dicobalt hexacarbonyl tert-butylacetylene adsorbed on TiN(111), with a full layer of O in the places of the next N, and H on one O in three, coverage 0.62 per nm², intact
functional: r2SCAN+rVV10
remark: not checked against measurements; an idealized termination
adsorption energy (negative if bound): -1.14 eV

gas-phase dissociative electron attachment e⁻ + RuCp(SiH3)(CO)2 → RuCp(CO)2 + SiH3⁻
functional: r2SCAN-D4//ωB97X-D3(BJ)
remark: not checked against measurements
thermochemical threshold energy at 0 K: 1.69 eV

amorphous In-Ga-Zn-O (In:Ga:Zn = 2:1:2), In atom (bonded to 6 O; to 5 O without the defect; 2.66 Å from the defect) at interstitial H (charge +1; as a hydroxyl; nearest metals In at 2.6 Å, Zn at 2.7 Å, In at 2.7 Å, In at 2.7 Å and In at 2.8 Å)
functional: LAK on r2SCAN geometries
remark: such values missed their lab check, which had only other elements; a learned potential made the glass; the sign means little, as η is near 1
quadrupole coupling C_Q of ¹¹⁵In: 205 MHz

CH2C* → CHC* + H* on Ni(111)
functional: RPBE//rev-vdW-DF2
remark: not checked against measurements
reaction energy (each species adsorbed separately): 0.16 eV

gaseous Ru(allyl)Br⁻, doublet, anion of: (allyl)bromoruthenium
functional: ωB97X-D3(BJ)
Hirshfeld charge on the Ru atom: 0.09 e
Hirshfeld charge on the allyl ligand: -0.57 e
Hirshfeld charge on the Br atom: -0.52 e
Hirshfeld spin population on the Ru atom: 1.00
Hirshfeld spin population on the allyl ligand: -0.01
Hirshfeld spin population on the Br atom: 0.01

inward diffusion of H at the stepped Ru(10-15) surface, 1.0 H atoms/nm², from its most stable site on the surface to that up to 2.15 Å deep
functional: r2SCAN+rVV10 on rescaled rev-vdW-DF2 geometries
overall barrier (without zero-point energy): 1.32 eV

F on O's site in amorphous InGaZnO4 of low density (5.24 g/cm³), at an O site originally bonded to Ga at 1.82 Å, In at 2.15 Å, In at 2.19 Å
functional: HISS
remark: a learned potential made the glass; not checked against measurements; one site in one model; includes a lasting rearrangement of the glass
transition level below conduction band (+1/-1): -0.42 eV

reaction Mo(C6H6)* → Mo(cyclo[CCHCHCHCHCH])* + H* on Si-terminated hexagonal MoSi2(10-11)
functional: harmonic transition-state theory on RPBE//rev-vdW-DF2
log10 of the forward rate constant in s⁻¹ (200 °C): -7.7
log10 of the forward rate constant in s⁻¹ (300 °C): -4.1
log10 of the forward rate constant in s⁻¹ (400 °C): -1.5
log10 of the backward rate constant in s⁻¹ (300 °C, per site at unit coverages): -0.1

SiO2 on Si(001) under 1.5% biaxial tension, mean line of the regular O atoms inside the amorphous SiO2 in a stack
functional: r2SCAN ΔSCF on HSE06 geometries
remark: one small model of the interface
core-level O 1s binding energy (from the valence band maximum of Si, calibrated to one measured line): 532.73 eV

tetragonal P42/nmc HfO2 with Sn substituting 6.25% of the cations, zero external stress, random alloy modelled by one Hf30Sn2O64 SQS
functional: HSE06 on r2SCAN+rVV10 geometries
remark: the same calculation in r2SCAN+rVV10 missed its lab check
energy relative to the polar Pca21 phase: 64.6 meV per formula unit

peroxo species hosting self-trapped holes (charge state +2) in amorphous In-Ga-Zn-O (cation composition 10:1:1), averaged over sites at the valence band maximum
functional: r2SCAN
remark: a learned potential made the glass; not checked against measurements, and a related check on crystals missed
transition level below conduction band (+2/0): 1.03 eV
transition level above valence band (+2/0): 0.00 eV

gaseous SnMe3(NHtBu)⁺, doublet, cation of: (tert-butylamido)trimethyltin
functional: ωB97X-D3(BJ)
Hirshfeld charge on the Sn atom: 0.63 e
Hirshfeld charge on each methyl ligand: -0.03 e
Hirshfeld charge on the tert-butylamido ligand: 0.46 e
Hirshfeld spin population on the Sn atom: 0.02
Hirshfeld spin population on each methyl ligand: 0.02
Hirshfeld spin population on the tert-butylamido ligand: 0.95